Calculated properties

Task: estimate the r2SCAN on HSE06 geometries result for interstitial Si in 3C-SiC (space group F-43m) (3C polytype, charge +2, spin 1, about C3v symmetry, nucleus: C with 4 Si at 1.87 to 1.91 Å, 4.74 Å from the atom with the most spin, mean of 6 alike) (remark: the ground state is unsure; the cell is far too small for this state; in a test radical the isotropic part was over 25% off the all-electron value).
Answer: isotropic ¹³C hyperfine coupling a 8.84 MHz and axial ¹³C hyperfine coupling b (A∥ = a + 2b) 0.04 MHz

Q: What does RPBE give for He hopping between interstitial positions in Co (space group Fm-3m, #225) (ferromagnetic phase, highest saddle-point configuration of the 3D diffusion pathway, 6 Co in the first shell of He)?
A: The Bader charge of He is -0.14 e, the Bader volume of He is 3.5 Å³, the magnetic moment of He is 0.03 μB and the change in total magnetic moment from the perfect crystal is -0.5 μB.

Q: What does r²SCAN give for an O atom (neighbours Ga at 1.86 Å (which has 3 O), In at 2.06 Å (5 O), In at 2.11 Å (5 O); 2.39 Å from the defect) at an O vacancy (charge 0; the missing O was bonded to 2 In and 1 Ga; nearest metals Ga at 1.6 Å, In at 1.9 Å, In at 2.6 Å, Ga at 3.1 Å and In at 3.6 Å) in amorphous In-Ga-O with In:Ga = 2:1 (remark: not checked against measurements; a learned potential made the glass; with the core hole its sign may differ)?
A: The initial-state O 1s binding-energy shift (relative to its element's mean in the defect-free film) is -0.16 eV and the initial-state O 1s binding-energy shift (relative to the same atom without the defect) is 0.34 eV.

Q: What does r2SCAN on r2SCAN+rVV10 geometries give for a C atom (in CH3; bonded to 3 H, and to Ge of the surface) of reacted InMe3 (split into C2H6In (on Ge) and CH3 (on Ge)) on germanium (100) surface in the 2×1 reconstruction with one hydrogen atom bonded to each dimer atom (surface concentration Γ = 0.78 nm⁻²) (remark: other products may be lower)?
A: The Bader charge of C (ground state) is -0.43 e, the Bader charge of C (with the core hole, counting its charge) is -1.25 e and the adsorbate's gain of Bader electrons with the core hole (which overstates the charge transfer) is 0.44.